Within r2SCAN ΔSCF on r2SCAN+rVV10 geometries, an O atom (bonded to N, and to Hf of the surface) of intact adsorbed N2O on hydroxylated monoclinic HfO2 (-111) facet with 2.3 terminal OH and 2.3 μ-OH groups per nm² (surface coverage 0.76 nm⁻²) (remark: not checked against measurements; less sure, as electrons probably drifted into a level that the hole pulls down) is found to have a core-level O 1s binding-energy shift (relative to O bonded to N in gaseous N2O) of -1.04 eV and a final-state (screening) part of the O 1s shift (relative to O bonded to N in gaseous N2O) of -1.71 eV.
Within HSE06 ΔSCF on r2SCAN geometries, an O atom (neighbours Ga at 1.82 Å (which has 4 O), Ga at 1.91 Å (4 O), Ga at 1.92 Å (4 O); 1.84 Å from the defect) at an O vacancy (charge +2; the missing O was bonded to 1 In and 2 Ga; nearest metals Ga at 1.9 Å, Ga at 2.2 Å, In at 2.7 Å, Ga at 3.2 Å and Zn at 3.5 Å) in InGaZnO4 in a low-density amorphous state at 5.24 g/cm³ (remark: not checked against measurements; a learned potential made the glass; without the cell's charged background, about 0.2 eV higher per unit of positive charge) is found to have a core-level O 1s binding-energy shift (relative to its element's mean in the defect-free film) of 1.12 eV.
An O atom (neighbours Ga at 1.81 Å (which has 3 O), Ga at 1.89 Å (4 O), Ga at 1.97 Å (6 O); 2.83 Å from the defect) at an O vacancy (charge 0; the missing O was bonded to 3 Ga; nearest metals Ga at 1.3 Å, Ga at 1.8 Å, Ga at 1.9 Å, Ga at 3.2 Å and Ga at 3.4 Å) in amorphous Ga2O3 was studied in HSE06 ΔSCF on r2SCAN geometries (remark: not checked against measurements; a learned potential made the glass; includes a lasting rearrangement of the glass), where its core-level O 1s binding-energy shift (relative to its element's mean in the defect-free film) equals -0.45 eV.
An O atom (bonded to 1 Si at 1.61 Å and 1 Zr at 2.06 Å with an angle of 122°; 2.5 Å from the defect's centre; 0.5 Å into the amorphous SiO2 from the interface) at an O vacancy (charge -2; 1.8 Å into the orthorhombic Hf0.5Zr0.5O2 from the interface) in a stack of orthorhombic Hf0.5Zr0.5O2(100) on amorphous SiO2 was studied in HSE06 ΔSCF (remark: atoms' shifts narrowly missed their lab check; one small model of the interface; the alloy is an ordered stand-in), where its core-level O 1s binding-energy shift (relative to the same atom without the defect) equals -0.52 eV.